First-principles data

Crystal	Case	Functional	Remark	Result
a-In-Ga-O (cation ratio In:Ga = 1:5)	O atom (bonded to 2 In and 1 Ga; 3.50 Å from the defect) at an O vacancy (charge 0; the missing O was bonded to 1 In and 2 Ga; nearest metals Ga at 1.5 Å, Ga at 1.7 Å, In at 2.2 Å, Ga at 3.5 Å and Ga at 3.6 Å)	HSE06 on r2SCAN geometries	such values missed their lab check; a learned potential made the glass	quadrupole coupling C_Q of ¹⁷O 6.25 MHz
amorphous In-Ga-Zn oxide (In:Ga:Zn = 2:1:3)	O atom (bonded to 1 Ga and 3 Zn; to 1 In, 1 Ga and 2 Zn without the defect; 1.94 Å from the defect) at an O vacancy with two H 3.6 and 3.9 Å away (charge +2; as one H on metal and a hydroxyl; the missing O was bonded to 1 In and 3 Zn; the metals nearest to the vacant site are Zn at 1.7 Å, Zn at 2.2 Å, Zn at 2.2 Å, In at 2.5 Å and Zn at 3.0 Å)	HSE06 on r2SCAN geometries	such values missed their lab check; a learned potential made the glass	quadrupole coupling C_Q of ¹⁷O 2.18 MHz
amorphous In-Ga-Zn oxide (In:Ga:Zn = 5:1:6)	O atom (bonded to 2 In and 2 Zn; 3.29 Å from the defect) at an O vacancy with one H 3.3 Å away (charge -1; as H on metal; the missing O was bonded to 2 In and 2 Zn; the metals nearest to the vacant site are In at 1.6 Å, Zn at 1.8 Å, Zn at 2.0 Å, Zn at 2.3 Å and Zn at 3.6 Å)	r2SCAN meta-GGA	such values missed their lab check; a learned potential made the glass; it may ionize in a larger cell; metals trap two of the electrons, and in HSE06 such forms are almost never as stable as charge +1	quadrupole coupling C_Q of ¹⁷O 2.47 MHz; field-gradient asymmetry η 0.29
amorphous In-Zn oxide (In:Zn = 5:1)	O atom (bonded to 4 In; 3.68 Å from the defect) at interstitial H (charge -1; as a hydroxyl; nearest metals Zn at 2.4 Å, Zn at 2.4 Å, Zn at 2.5 Å, In at 2.5 Å and In at 3.1 Å)	LAK on r2SCAN geometries	such values missed their lab check; a learned potential made the glass; metals trap two of the electrons, and in HSE06 such forms are almost never as stable as charge +1; includes a lasting rearrangement of the glass; the sign means little, as η is near 1	quadrupole coupling C_Q of ¹⁷O -1.79 MHz
a-Ga-Zn-O (cation ratio Ga:Zn = 2:1)	O atom (bonded to 2 Ga and 2 Zn; to 1 Ga and 2 Zn without the defect; 3.81 Å from the defect) at an O vacancy (charge 0; the missing O was bonded to 2 Ga and 2 Zn; nearest metals Zn at 2.1 Å, Ga at 2.2 Å, Ga at 2.2 Å, Zn at 2.3 Å and Ga at 3.5 Å)	r2SCAN meta-GGA	such values missed their lab check; a learned potential made the glass	quadrupole coupling C_Q of ¹⁷O -3.04 MHz; field-gradient asymmetry η 0.27
a-Ga-Zn-O (cation ratio Ga:Zn = 1:1)	O atom (of a hydroxyl; neighbours Ga at 1.83 Å (which has 4 O), Ga at 2.04 Å (5 O); H at 0.968 Å; 0.97 Å from the defect) at an O vacancy holding two H (charge +2; as one H on metal and a hydroxyl; the missing O was bonded to 2 Ga and 1 Zn; nearest metals Ga at 1.7 Å, Ga at 1.9 Å, Zn at 2.3 Å, Zn at 2.7 Å and Ga at 3.4 Å)	r2SCAN meta-GGA	such values missed their lab check; a learned potential made the glass	quadrupole coupling C_Q of ¹⁷O 7.52 MHz; field-gradient asymmetry η 0.79
amorphous 4:1:1 indium-gallium-zinc oxide	O atom (neighbours Zn at 1.91 Å (which has 4 O), In at 2.06 Å (5 O), In at 2.19 Å (4 O); 3.68 Å from the defect) at an O vacancy holding one H (charge -1; as H on metal; the missing O was bonded to 3 In and 1 Zn; nearest metals In at 1.9 Å, Zn at 2.2 Å, In at 2.3 Å, In at 2.5 Å and Ga at 3.2 Å)	HSE06 on r2SCAN geometries	such values missed their lab check; a learned potential made the glass; it may ionize in a larger cell; metals trap two of the electrons, and in HSE06 such forms are almost never as stable as charge +1	quadrupole coupling C_Q of ¹⁷O 4.78 MHz; field-gradient asymmetry η 0.54
a-In-Ga-O (cation ratio In:Ga = 2:1)	O atom (bonded to 1 In and 2 Ga; 2.70 Å from the defect) at interstitial H (charge -1; as H on metal; nearest metals Ga at 1.5 Å, In at 2.5 Å, Ga at 2.6 Å, Ga at 3.1 Å and In at 3.4 Å)	LAK on r2SCAN geometries	such values missed their lab check; a learned potential made the glass; usually not the lowest form at this charge; includes a lasting rearrangement of the glass	quadrupole coupling C_Q of ¹⁷O 5.97 MHz
amorphous 2:3:1 indium-gallium-zinc oxide	O atom (bonded to 2 In and 1 Ga; 2.17 Å from the defect) at an O vacancy holding two H (charge +2; as one H on metal and a hydroxyl; the missing O was bonded to 2 In and 1 Ga; nearest metals Ga at 1.8 Å, In at 2.1 Å, In at 2.5 Å, Ga at 2.9 Å and Zn at 3.1 Å)	LAK on r2SCAN geometries	such values missed their lab check; a learned potential made the glass	quadrupole coupling C_Q of ¹⁷O 4.49 MHz
a-In-Zn-O (cation ratio In:Zn = 1:2)	O atom (bonded to 1 In and 3 Zn; 3.12 Å from the defect) at an O vacancy holding two H (charge 0; as two H on metals; the missing O was bonded to 2 In and 1 Zn; nearest metals Zn at 1.8 Å, In at 1.9 Å, In at 2.4 Å, In at 3.1 Å and Zn at 3.6 Å)	LAK on r2SCAN geometries	such values missed their lab check; a learned potential made the glass	quadrupole coupling C_Q of ¹⁷O -2.11 MHz
amorphous 1:4:1 indium-gallium-zinc oxide	O atom (bonded to 2 Ga and 1 Zn at 1.86 to 1.97 Å), defect-free, quenched sample 3	LAK on r2SCAN geometries	such values missed their lab check; a learned potential made the glass; the sign means little, as η is near 1	quadrupole coupling C_Q of ¹⁷O -4.67 MHz
amorphous 1:3:2 indium-gallium-zinc oxide	O atom (bonded to 2 Ga and 1 Zn; 2.84 Å from the defect) at interstitial H (charge +1; as a hydroxyl; nearest metals Zn at 2.3 Å, Ga at 2.3 Å, Zn at 2.8 Å, Ga at 2.9 Å and Ga at 3.0 Å)	r2SCAN meta-GGA	such values missed their lab check; a learned potential made the glass; includes a lasting rearrangement of the glass	quadrupole coupling C_Q of ¹⁷O 5.77 MHz; field-gradient asymmetry η 0.37